Calculated properties

Task: estimate the DFT (PBEsol) result for MgYGaSnN4 (space group Pm, no. 6) (in the MgInGaSnN4 lattice).
Answer: average nearest-neighbor distance 2.020 Å and average distance from the Y site to its 4 nearest neighbors 2.201 Å

Task: estimate the DFT (PBEsol) result for cubic double perovskite Ba2MgWO6 ((001) plane strained biaxially by +1.6%, remaining dimensions unchanged).
Answer: average nearest-neighbor distance 2.144 Å, shortest W–neighbor distance in the first coordination shell 1.936 Å and largest W–ligand distance in the first coordination shell 1.945 Å

Task: estimate the DFT (PBEsol) result for hcp Al (space group P63/mmc, no. 194) (sheared by +1.5% between the [1-100] and [11-20] axes).
Answer: average nearest-neighbor distance 2.822 Å, shortest Al–neighbor distance in the first coordination shell 2.822 Å and largest Al–ligand distance in the first coordination shell 2.859 Å

Q: What does DFT (PBE) give for CdGa2O4 (space group Fd-3m, no. 227) (in the ZnGa2O4 lattice)?
A: The average nearest-neighbor distance is 1.993 Å and the average distance from the Cd site to its 4 nearest neighbors is 2.083 Å.

Q: What does DFT (PBEsol) give for CoPtPd2Si4 (space group Pm) (+2% uniaxial strain along [010], other dimensions held)?
A: The average nearest-neighbor distance is 2.364 Å, the shortest Si–neighbor distance in the first coordination shell is 2.321 Å and the largest Si–ligand distance in the first coordination shell is 2.677 Å.

Q: What does DFT (PBE) give for MnVO4 (space group Pmn21) (+4.5% shear strain between [100] and [001])?
A: The average nearest-neighbor distance is 1.879 Å, the shortest V–neighbor distance in the first coordination shell is 1.862 Å and the largest V–ligand distance in the first coordination shell is 2.016 Å.

Q: What does DFT (r2SCAN) give for CaSe (space group Fm-3m, no. 225) (in the CaS lattice)?
A: The average nearest-neighbor distance is 2.852 Å and the average distance from the Se site to its 6 nearest neighbors is 2.852 Å.

Task: estimate the DFT (PBE) result for TaV2CN2 (space group Amm2, no. 38) (in the TaW2CN2 lattice).
Answer: average nearest-neighbor distance 2.203 Å and average distance from the V site to its 6 nearest neighbors 2.203 Å

Q: What does DFT (PBE) give for NaLaTi2O6 (space group P4/mmm, no. 123) (sheared by +5.4% between the [100] and [001] axes)?
A: The average nearest-neighbor distance is 2.086 Å, the shortest Ti–neighbor distance in the first coordination shell is 1.895 Å and the largest Ti–ligand distance in the first coordination shell is 2.042 Å.

Q: What does DFT (r2SCAN) give for HfTaCN (space group R3m, no. 160) (in the HfZrCN lattice)?
A: The average nearest-neighbor distance is 2.280 Å and the average distance from the Ta site to its 6 nearest neighbors is 2.292 Å.

Q: What does DFT (PBE) give for Na2CuClBr2 (space group P3m1, no. 156) (in the Ag2CuClBr2 lattice)?
A: The average nearest-neighbor distance is 2.750 Å and the average distance from the Na site to its 6 nearest neighbors is 2.887 Å.

Task: estimate the DFT (PBE) result for Ge5Si9 (space group R3m, no. 160) ((10-10) plane strained biaxially by +3%, remaining dimensions unchanged).
Answer: average nearest-neighbor distance 2.429 Å, shortest Si–neighbor distance in the first coordination shell 2.414 Å and largest Si–ligand distance in the first coordination shell 2.495 Å

Q: What does DFT (PBEsol) give for SnCdTe2 (space group C2/m, no. 12) (in the SnGeTe2 lattice)?
A: The average nearest-neighbor distance is 3.028 Å and the average distance from the Cd site to its 6 nearest neighbors is 3.004 Å.

Task: estimate the DFT (PBEsol) result for a nanosheet of Sn3MgO4 (+1.5% in-plane biaxial strain).
Answer: average nearest-neighbor distance 2.103 Å, vertical distance between the top and bottom atoms 2.321 Å and largest Sn–ligand distance in the first coordination shell 2.261 Å

Q: What does DFT (PBEsol) give for ScAlO3 (space group C2/m, no. 12) (-2.25% strain along the [100] axis, no transverse cell relaxation)?
A: The average nearest-neighbor distance is 1.822 Å, the shortest O–neighbor distance in the first coordination shell is 1.759 Å and the largest O–ligand distance in the first coordination shell is 1.787 Å.

Task: estimate the DFT (PBEsol) result for a sheet of Ge2P2Te (+2.4% biaxial strain in its plane).
Answer: average nearest-neighbor distance 2.445 Å, vertical distance between the top and bottom atoms 7.593 Å, shortest Te–neighbor distance in the first coordination shell 2.765 Å and largest Te–ligand distance in the first coordination shell 2.765 Å

Q: What does DFT (PBEsol) give for CaCdGe (space group P-62m) (on the lattice of CaCdSn)?
A: The average nearest-neighbor distance is 2.973 Å and the average distance from the Ge site to its 9 nearest neighbors is 3.094 Å.

Task: estimate the DFT (PBE) result for Sr2LaIrO6 (space group R-3) (on the lattice of Ba2LaIrO6).
Answer: average nearest-neighbor distance 2.173 Å and average distance from the Sr site to its 12 nearest neighbors 3.069 Å

Q: What does DFT (r2SCAN) give for In2Ga2SeTe3 (space group Fmm2, no. 42) ((100) plane strained biaxially by +3%, remaining dimensions unchanged)?
A: The average nearest-neighbor distance is 2.848 Å, the shortest In–neighbor distance in the first coordination shell is 2.605 Å and the largest In–ligand distance in the first coordination shell is 2.844 Å.

Q: What does DFT (PBE) give for a nanosheet of ScSbSe2Te2?
A: The average nearest-neighbor distance is 2.780 Å, the vertical distance between the top and bottom atoms is 3.766 Å, the lattice parameter a is 3.807 Å, the cell length b is 6.987 Å and the average distance from the Sb site to its 6 nearest neighbors is 2.850 Å.

Task: estimate the DFT (PBE) result for δ′-NbN (space group P63/mmc) (+1.6% biaxial strain in the (0001) plane, other dimensions held).
Answer: average nearest-neighbor distance 2.235 Å, shortest Nb–neighbor distance in the first coordination shell 2.235 Å and largest Nb–ligand distance in the first coordination shell 2.235 Å

Q: What does DFT (r2SCAN) give for NbMo2N3 (space group P-6m2, no. 187) ((10-10) plane strained biaxially by +1%, remaining dimensions unchanged)?
A: The average nearest-neighbor distance is 2.203 Å, the shortest Nb–neighbor distance in the first coordination shell is 2.231 Å and the largest Nb–ligand distance in the first coordination shell is 2.239 Å.

Q: What does DFT (PBEsol) give for a nanosheet of In2GaAlSe6 (+6% in-plane biaxial strain)?
A: The average nearest-neighbor distance is 2.488 Å, the vertical distance between the top and bottom atoms is 3.126 Å, the shortest Se–neighbor distance in the first coordination shell is 2.337 Å and the largest Se–ligand distance in the first coordination shell is 2.742 Å.

Q: What does DFT (PBE) give for GaIn3O6 (space group Cm, no. 8) ((001) plane strained biaxially by +2.4%, remaining dimensions unchanged)?
A: The average nearest-neighbor distance is 2.044 Å, the shortest In–neighbor distance in the first coordination shell is 2.073 Å and the largest In–ligand distance in the first coordination shell is 2.601 Å.